First-principles data

clean (110) facet of Mo, reaction [C2H5O]* + Mo(cht)(CO)3 → [C2H5O]Mo(cht)(CO)2* + CO (Mo(cht)(CO)3 = tricarbonyl(cycloheptatriene)molybdenum) at a full inhibitor layer of ethanol (bound by EtOH → C2H5O* + ½ H2; 5.9 per nm²), less one molecule per cell,, supercell area of 1.54 nm² | rev-vdW-DF2//r2SCAN+rVV10 (remark: not checked against measurements; the reference layer relaxed to a lower form; the separated products may be too high) | net reaction energy with reactants and products at infinite separation: 1.19 eV
gaseous Te(NMe2)2, name: bis(dimethylamido)tellurium | binary-encounter-Bethe (BEB) theory on Hartree-Fock orbitals with an ωB97M-V threshold (remark: not checked against measurements) | total electron-impact ionization cross section at the peak: 20.2 Å² | electron kinetic energy at the ionisation cross-section peak (E_peak): 70 eV